DFT results

Cd2Al in Cmmm by HSE06 => mean atomic volume 20.7 Å^3/atom
InTe in C2/m, on the lattice of InSe by r2SCAN+D3(BJ) (remark: without LO-TO splitting) => highest optical phonon frequency at Γ 234 1/cm
Ga$_{2}$NAs in R3m, pressurized to 6 GPa by AM05 => mean density of states in a window of roughly ±0.2 eV centred on E$_{F}$ 0.119 states/eV per atom
SrPtO$_{3}$ (strontium platinum oxide) in Imma by PBEsol => lowest zone-center optical phonon frequency (negative if imaginary) 57.03 1/cm
CoRh in Amm2, on the lattice of FeCo by OFR2 => mean density of states in a window of roughly ±0.2 eV centred on E$_{F}$ 1.343 states/eV per atom, degree of spin polarisation around E$_{F}$ 20.99 %, largest single-site spin moment (m$_{max}$) 1.109 μ_B
VMo in Imma by PBEsol => mean density of states in a window of roughly ±0.2 eV centred on E$_{F}$ 0.712 states/eV per atom, mean carrier speed at the Fermi energy 5.129 10⁵ m/s, Hill-averaged shear modulus G$_{H}$ 85.30 GPa, Young's modulus (Voigt–Reuss–Hill average) 228.8 GPa, polarization-averaged intraband plasma energy 6.769 eV, orientationally averaged ρλ figure of merit 6.986 10⁻¹⁶ Ω m²
Rb2LiIrF6 in Fm-3m by ωB97X => computed energy gap 10.10 eV
CaMgAsCl in R$\bar{3}$m, pressurized to 6 GPa by rVV10 => lowest zone-center optical phonon frequency (negative if imaginary) 89.49 1/cm
Hf2RuNi in P4/mmm by PBEsol => density ρ 13.36 g/cm³, nearest-neighbor distance averaged over all atoms 2.745 Å, unit cell dimension a 3.172 Å, c 6.382 Å, avg. NN distance at the Ni site (8 neighbors) 2.737 Å
B3AlP3Sb in Cm by LDA (remark: doubtful: the gap is so narrow that the bands may be inverted) => electron effective mass m* 0.32 m₀
PdSi$_{2}$ (palladium silicide) in Fm$\bar{3}$m by MS0 => mean density of states in a window of roughly ±0.4 eV centred on E$_{F}$ 0.289 states/eV per atom
ScZrP$_{2}$ (scandium zirconium phosphide) in P4/mmm by BEEF-vdW => orientationally averaged ρλ figure of merit 13.98 10⁻¹⁶ Ω m², (ρλ)_ab 14.53 10⁻¹⁶ Ω m², ρλ along the c-axis 12.98 10⁻¹⁶ Ω m², Poisson's ratio from the Hill-averaged bulk and shear moduli 0.238, polycrystalline longitudinal sound velocity 6.971 km/s, polycrystalline shear wave velocity 4.088 km/s
MgPt3S8 in R-3m by r2SCAN+D3(BJ) => computed energy gap 0.00 eV
Sc$_{2}$InGaN$_{4}$ (scandium indium gallium nitride) in P2/m, +1.6% biaxial strain parallel to (001) by r2SCAN => maximum first-shell Sc–neighbour separation r$_{max}$ 2.290 Å, ε$_{⊥}$ (normal to the (001) plane) -0.713 %
CsBrF$_{2}$ in Pnnm, pressurized to 6 GPa by r2SCAN => mean atomic volume 20.6 Å^3/atom
Ba$_{2}$AlTaO$_{6}$ (barium aluminum tantalum oxide) in Fm$\bar{3}$m by HSEsol => computed minimum direct band gap 5.225 eV